Simulation summary

Compound, Case, Functional, Remark, Stable charge state across the band gap of bixbyite In₂O₃ [e]
H interstitial near the amorphous Al₂O₃/bixbyite In₂O₃(001) interface, "bixbyite In₂O₃, d = 2.6 Å from interface 2, coordinated by 1 O for q = +1 and by 1 In for q = -1", DFT-HSE06, one site in one model; shallow levels aren't counted, 1